Compound	Space group	Theory	Remark	Result
TiCo6Ge6	P6/mmm	DFT (r2SCAN)	the magnetic order is undecided	maximum local moment m_max 0.57 μ_B; magnetization 0.00 T; Fermi-level spin polarization magnitude 0.00 %; energy change from FM to the most stable non-FM ordering -2 meV per magnetic atom
TiTaTc2	Fm-3m	DFT (r2SCAN)	-	bulk modulus 244 GPa